Calculated properties

PBEsol+SOC run on PtTe5 (space group P2/m) finished: DOS within ~0.2 eV of EF = 0.293 states/eV per atom
r2SCAN run on anti-K2NiF4-type Ca4As2O finished: bulk modulus B0 = 62 GPa
EAM (force field) run on WPt2 (space group Immm) finished: volume per atom = 16 Å³ per atom
r²SCAN-L run on Pb2GeSi5 (space group P3m1) finished: volume per atom = 25 Å³ per atom
PBEsol run on V3WC4 (space group Pmm2), in the unit cell of WMo3C4 finished: DOS within ~0.2 eV of EF = 1.036 states/eV per atom
PBEsol run on CsLiI2 (space group P4/nmm) finished: lowest q = 0 optical phonon frequency ν_opt (minus sign if imaginary) = 20.72 cm⁻¹, direction-averaged optical dielectric constant = 3.379, directionally averaged long-wavelength refractive index = 1.838, refractive index difference ne − no = -0.043
HSE12 run on ZrTiGe (space group P4/nmm) (remark: doubtful: the average over energy may be far from the value at the Fermi level itself, and can even change the other way) finished: DOS within ~0.2 eV of EF = 0.530 states/eV per atom
HSE06 run on Al4P3As (space group R-3m) finished: DOS within ~0.2 eV of EF = 0.193 states/eV per atom
MACE-MPA-0 (machine-learned potential) run on Na3LiSe2 (space group P-4m2) finished: c44 = 12.76 GPa, VRH Poisson's ratio = 0.269, polycrystalline P-wave velocity = 4.238 km/s, transverse elastic wave velocity in the polycrystal = 2.383 km/s, Debye temperature from elastic constants = 270.1 K
PET-OMAD-S (machine-learned potential) run on Hg2Mg2SSe3 (space group P3m1), (10-10) biaxial strain, ε = -3% finished: volume per atom = 26 Å³ per atom
PBEsol run on CdPbSe2 (space group R3m), in the unit cell of HgCdSe2 finished: lowest q = 0 optical phonon frequency ν_opt (minus sign if imaginary) = -39.82 cm⁻¹
WC run on HfTa3C4 (space group Pm-3m) finished: DOS within ~0.2 eV of EF = 0.280 states/eV per atom
r²SCAN+SOC run on Zn3CuBa (space group I4mm) finished: volume per atom = 21 Å³ per atom
vdW-DF-C09 run on MgTaAu2 (space group Pmmm) finished: calculated VBM–CBM gap = 0.0 eV
r2SCAN run on CuPdScY (space group Amm2) finished: electrical resistivity at 300 K = 29 μΩ cm
r2SCAN run on BiKO2 (space group C2/c), (010) biaxial strain, ε = +3% finished: maximum distance from Bi to its first-shell neighbors = 2.381 Å, strain perpendicular to the (010) plane = -2.783 %